1. CrIr$_{5}$Rh$_{2}$ (space group I4/mmm): r²SCAN mean Bader charge (Cr) 1.15 e, mean Bader charge (Rh) 0.08 e, mean Bader charge (Ir) -0.26 e
2. AgLaSe$_{3}$Sn (space group P2$_{1}$/m): r²SCAN+rVV10 calculated band gap 1.37 eV
3. Al$_{4}$AuCa$_{2}$Pd (space group Amm2): r²SCAN plasma frequency 4.64 eV, rms Fermi velocity 6.87 ×10⁵ m/s, resistivity times mean free path 16.7 ×10⁻¹⁶ Ω m², lowest plasma frequency 4.11 eV, highest plasma frequency 5.24 eV, resistivity times mean free path along best axis 14.0 ×10⁻¹⁶ Ω m²
4. Al$_{2}$HfPd$_{4}$Zr (space group P$\bar{6}$m2): r²SCAN interband ε2 (0.5 eV) 28, interband ε2 (0.75 eV) 29, interband ε2 (1 eV) 23, interband ε2 (1.25 eV) 15, interband ε2 (1.5 eV) 11, interband ε2 (2 eV) 8.5
5. Y3Au2Al3 (space group P-62m): r²SCAN states at the Fermi level per eV per atom of its element (Y 4d) 0.75, states at the Fermi level per eV per atom of its element (Au 5d) 0.076, states at the Fermi level per eV per atom of its element (Al 3p) 0.45
6. FeMn$_{2}$Ta$_{3}$ (space group P4/mmm): r²SCAN (remark: metallic, and in good metals electrons carry most of the heat) bulk over shear modulus 2.23, longitudinal sound speed 5.28 km/s, transverse sound speed 2.80 km/s, mean sound speed 3.13 km/s, Debye temperature 385 K, minimum lattice thermal conductivity 1.0 W/(m K)
7. La3Ni7Cu2 (space group R-3m): r²SCAN shear modulus 35.4 GPa, Young's modulus 96.6 GPa, Poisson ratio 0.37, density 8.62 g/cm³, hydrostatic bulk modulus 120 GPa, universal anisotropy index 0.32
8. monoclinic cesium hydrogen sulfate: r²SCAN mean Bader basin volume (Cs) 36.1 Å³, mean Bader basin volume (H) 1.3 Å³, mean Bader basin volume (S) 3.8 Å³, mean Bader basin volume (O) 18.0 Å³